DFT results

At the DFT (PBEsol) level, N$_{\mathrm{i}}$ in silicon (charge +1) (remark: from a small supercell, whose images affect the defect strongly; rough, as an atom is too loosely held to be harmonic) shows a bond-stretching force constant k between N and its nearest Si neighbor of 21.2 eV/Å² and a radial force constant k$_{r}$ between N and each of the 2nd to 3rd closest neighbouring Si atoms of 12.9 eV/Å².